Formula, Space group, Case, Method, Result
ferroelectric LiNbO3, -, "[11-20] axis strained by +2%, remaining dimensions unchanged", PET-MAD-S 1.6+D3(BJ) (machine-learned potential), "energy relative to the unstrained cell 2.475 meV/atom; uniaxial stress, positive in tension 3.742 GPa"
zircon (O4SiZr), -, "+3% biaxial strain in (100), no Poisson relaxation", rigid-ion Morse (force field), "energy relative to the unstrained cell 34.40 meV/atom; mean in-plane stress, positive in tension 15.30 GPa"
CoGe4NiPd2, "Pm, no. 6", +2% equibiaxial strain in (001), MACE-MPA-0 (machine-learned potential), "energy relative to the unstrained cell 6.139 meV/atom; mean in-plane stress, positive in tension 3.224 GPa"
Hf3NbO8, "P-4m2, no. 115", +0.8% equibiaxial strain in (110), DFT (PBE), "energy relative to the unstrained cell 1.405 meV/atom; mean in-plane stress, positive in tension 2.811 GPa"
In2N3Y, "Immm, no. 71", +1.6% equibiaxial strain in (001), DFT (PBE), "energy relative to the unstrained cell 6.584 meV/atom; mean in-plane stress, positive in tension 5.114 GPa"
BrCuIn2Se3, "P1, no. 1", uniaxial [100] strain of +1%, DFT (PBE), "energy relative to the unstrained cell 0.084 meV/atom; uniaxial stress, positive in tension 0.159 GPa"
GeO4Si, "C2, no. 5", uniaxial [001] strain of -1.5%, PBE+D3, "energy relative to the unstrained cell 0.703 meV/atom; uniaxial stress, positive in tension -1.056 GPa"
C2SiSn, "P-4m2, no. 115", -1.5% equibiaxial strain in (110), MACE-MPA-0 (machine-learned potential), "energy relative to the unstrained cell 4.567 meV/atom; mean in-plane stress, positive in tension -3.708 GPa"
N2NbZr, "P3m1, no. 156", applied [11-20]–[1-100] shear of +6.75%, PET-MAD-S 1.6 (machine-learned potential), energy relative to the unstrained cell 17.37 meV/atom; shear stress 7.221 GPa
Ag2InSn, P3m1, +1.6% biaxial strain in the (0001) plane, PET-MAD-S 1.6 (machine-learned potential), "energy relative to the unstrained cell 2.650 meV/atom; mean in-plane stress, positive in tension 1.151 GPa"
Co6Ga2Mn3Sn, "P-3m1, no. 164", uniaxial [0001] strain of -2.4%, CHGNet 0.3.0 (machine-learned potential), "energy relative to the unstrained cell 3.167 meV/atom; uniaxial stress, positive in tension -3.688 GPa"
Cd2SSe, "P3m1, no. 156", "-4.5% biaxial strain in (0001), no Poisson relaxation", DFT (PBE), "energy relative to the unstrained cell 43.48 meV/atom; mean in-plane stress, positive in tension -6.014 GPa"